DFT results

Q: What does r²SCAN give for HoAu2Si2 [I4/mmm]?
A: The electrons per atom (filled shells, Ho 5d) is 2.2, the band centre from the Fermi level (filled shells, Ho 5d) is -3.15 eV, the electrons per atom (filled shells, Au 5d) is 9.6, the band centre from the Fermi level (filled shells, Au 5d) is -5.97 eV, the electrons per atom (filled shells, Si 3p) is 3.2 and the band centre from the Fermi level (filled shells, Si 3p) is -4.47 eV.

Task: estimate the r²SCAN result for Am2ON [#166].
Answer: electrons per atom (filled shells, N 2p) 3.9 and band centre from the Fermi level (filled shells, N 2p) -3.02 eV

Q: What does r²SCAN give for Pd6AuIn5 [#71]?
A: The electrons per atom (filled shells, In 5p) is 2.1 and the band centre from the Fermi level (filled shells, In 5p) is -3.85 eV.

Q: What does r2SCAN+rVV10 give for Pr7C3Br10 [P-1]?
A: The electrons per atom (filled shells, Pr 5d) is 1.9, the band centre from the Fermi level (filled shells, Pr 5d) is -3.70 eV, the electrons per atom (filled shells, C 2p) is 3.1, the band centre from the Fermi level (filled shells, C 2p) is -4.28 eV, the electrons per atom (filled shells, Br 4p) is 5.3 and the band centre from the Fermi level (filled shells, Br 4p) is -5.24 eV.